crystal	case	theory	remark	result
EtCp/Rh(211)	surface cell area 1.07 nm²	r2SCAN+rVV10//rev-vdW-DF2	not checked against measurements; the slab's lower magnetic state isn't used	integral formation energy per adsorbate at 0.9 nm⁻², CH4(g)/H2(g) references 4.97 eV; integral formation energy per adsorbate at 1.9 nm⁻², CH4(g)/H2(g) references 5.03 eV; integral formation energy per adsorbate at 2.8 nm⁻², CH4(g)/H2(g) references 5.38 eV; integral formation energy per adsorbate at 3.7 nm⁻², CH4(g)/H2(g) references 6.06 eV
N(CH3)2 overlayer on CoAl(110) with both Al and Co exposed	surface cell area 0.91 nm²	r2SCAN+rVV10//rev-vdW-DF2	not checked against measurements; the program warned about an electronic state; the slab's lower magnetic state isn't used	adlayer energy of formation normalized per adsorbate, 5.5 adsorbates per nm², reference gases CH4, NH3 and H2 1.92 eV
an adlayer of CHC on Sc/Si-terminated ScSi(010) (axes c < a < b)	1.16 nm² cell	r2SCAN+rVV10//rev-vdW-DF2	not checked against measurements; the surface itself rearranges; at best metastable in rev-vdW-DF2; lies above a mixture of thinner and denser layers in rev-vdW-DF2	integral formation energy per adsorbate at 8.6 nm⁻², CH4(g)/H2(g) references 3.93 eV
an adlayer of NH2 on Ru(10-15)	1.35 nm² cell	RPBE//rev-vdW-DF2	-	integral formation energy per adsorbate at 0.7 nm⁻², NH3(g)/H2(g) references -0.83 eV; integral formation energy per adsorbate at 3.0 nm⁻², NH3(g)/H2(g) references -0.77 eV; integral formation energy per adsorbate at 5.9 nm⁻², NH3(g)/H2(g) references -0.45 eV; integral formation energy per adsorbate at 8.9 nm⁻², NH3(g)/H2(g) references -0.18 eV; integral formation energy per adsorbate at 10.3 nm⁻², NH3(g)/H2(g) references -0.02 eV; integral formation energy per adsorbate at 11.8 nm⁻², NH3(g)/H2(g) references 0.15 eV
CH-covered Si-terminated Mo3Si(110)	surface cell area 1.35 nm²	RPBE//rev-vdW-DF2	not checked against measurements	integral formation energy per adsorbate at 0.7 nm⁻², CH4(g)/H2(g) references 1.67 eV; integral formation energy per adsorbate at 3.0 nm⁻², CH4(g)/H2(g) references 1.65 eV; integral formation energy per adsorbate at 5.9 nm⁻², CH4(g)/H2(g) references 1.75 eV; integral formation energy per adsorbate at 8.9 nm⁻², CH4(g)/H2(g) references 1.86 eV; integral formation energy per adsorbate at 11.8 nm⁻², CH4(g)/H2(g) references 1.97 eV
atomic fluorine overlayer on the tungsten (110) surface	surface cell area 1.14 nm²	optB88-vdW//rev-vdW-DF2	-	mean formation energy per adsorbate at 0.9 per nm², against F2(g) -3.95 eV; mean formation energy per adsorbate at 2.6 per nm², against F2(g) -4.00 eV; mean formation energy per adsorbate at 5.3 per nm², against F2(g) -4.03 eV; mean formation energy per adsorbate at 7.9 per nm², against F2(g) -4.02 eV; mean formation energy per adsorbate at 10.5 per nm², against F2(g) -3.98 eV; mean formation energy per adsorbate at 14.1 per nm², against F2(g) -3.91 eV
CN adlayer on the Si-terminated ZrSi2(021) surface (c < a < b)	surface cell area 0.92 nm²	r2SCAN+rVV10//rev-vdW-DF2	not checked against measurements; the surface itself rearranges; lies above a mixture of thinner and denser layers in rev-vdW-DF2	adlayer energy of formation normalized per adsorbate, 7.6 adsorbates per nm², reference gases CH4, NH3 and H2 2.68 eV; adlayer energy of formation normalized per adsorbate, 9.8 adsorbates per nm², reference gases CH4, NH3 and H2 2.76 eV
(CH3)3CN/t-MoSi2(112), Si-terminated surface	surface cell area 1.24 nm²	rev-vdW-DF2	not checked against measurements	adlayer energy of formation normalized per adsorbate, 0.8 adsorbates per nm², reference gases CH4, NH3 and H2 1.70 eV; adlayer energy of formation normalized per adsorbate, 1.6 adsorbates per nm², reference gases CH4, NH3 and H2 1.74 eV; adlayer energy of formation normalized per adsorbate, 2.4 adsorbates per nm², reference gases CH4, NH3 and H2 1.90 eV; adlayer energy of formation normalized per adsorbate, 3.2 adsorbates per nm², reference gases CH4, NH3 and H2 2.12 eV; adlayer energy of formation normalized per adsorbate, 4.0 adsorbates per nm², reference gases CH4, NH3 and H2 2.50 eV
overlayer of NH2 on Si-terminated MnP-type RhSi(011) (axes b < a < c)	surface cell area 1.58 nm²	optB88-vdW//rev-vdW-DF2	not checked against measurements	integral formation energy per adsorbate at 0.6 nm⁻², NH3(g)/H2(g) references -0.95 eV; integral formation energy per adsorbate at 2.5 nm⁻², NH3(g)/H2(g) references -0.88 eV; integral formation energy per adsorbate at 5.1 nm⁻², NH3(g)/H2(g) references -0.87 eV
an adlayer of atomic C on Ir(111)	1.03 nm² cell	rev-vdW-DF2	-	integral formation energy per adsorbate at 11.6 nm⁻², CH4(g)/H2(g) references 2.55 eV; integral formation energy per adsorbate at 12.6 nm⁻², CH4(g)/H2(g) references 2.70 eV
atomic boron overlayer on the molybdenum (110) surface	surface cell area 1.12 nm²	r2SCAN+rVV10//rev-vdW-DF2	-	integral formation energy per adsorbate at 0.9 nm⁻², BH3(g)/H2(g) references -1.07 eV; integral formation energy per adsorbate at 5.3 nm⁻², BH3(g)/H2(g) references -1.49 eV; integral formation energy per adsorbate at 10.7 nm⁻², BH3(g)/H2(g) references -1.51 eV; integral formation energy per adsorbate at 22.3 nm⁻², BH3(g)/H2(g) references -1.43 eV; integral formation energy per adsorbate at 23.2 nm⁻², BH3(g)/H2(g) references -1.43 eV
EtCp adlayer on Al/Ir-terminated IrAl(110)	surface cell area 1.79 nm²	optB88-vdW//rev-vdW-DF2	not checked against measurements; a forced packing, past saturation	integral formation energy per adsorbate at 4.5 nm⁻², CH4(g)/H2(g) references 6.73 eV
OH-covered Si-terminated C54-TiSi2(111)	surface cell area 1.36 nm²	RPBE//rev-vdW-DF2	not checked against measurements; the surface itself rearranges; at best metastable in rev-vdW-DF2; may be far too high, as forms that rebuild the surface were set aside	integral formation energy per adsorbate at 15.4 nm⁻², H2O(g)/H2(g) references -0.58 eV; integral formation energy per adsorbate at 17.6 nm⁻², H2O(g)/H2(g) references -0.46 eV
an adlayer of atomic C on Si-terminated CoSi2(111)	1.12 nm² cell	RPBE//rev-vdW-DF2	not checked against measurements; the surface itself rearranges; at best metastable in rev-vdW-DF2; may be far too high, as forms that rebuild the surface were set aside	integral formation energy per adsorbate at 11.7 nm⁻², CH4(g)/H2(g) references 2.84 eV
C2H5 overlayer on Al3Sc(111) with both Al and Sc exposed	surface cell area 1.16 nm²	r2SCAN+rVV10//rev-vdW-DF2	not checked against measurements	integral formation energy per adsorbate at 7.7 nm⁻², CH4(g)/H2(g) references 1.54 eV; integral formation energy per adsorbate at 8.6 nm⁻², CH4(g)/H2(g) references 1.71 eV; integral formation energy per adsorbate at 10.3 nm⁻², CH4(g)/H2(g) references 1.97 eV
adlayer of atomic N on N-terminated ε-TaN(10-11)	surface cell area 1.12 nm²	r2SCAN+rVV10//rev-vdW-DF2	not checked against measurements; lies above a mixture of thinner and denser layers in rev-vdW-DF2	mean formation energy per adsorbate at 5.4 per nm², against N2(g) -0.92 eV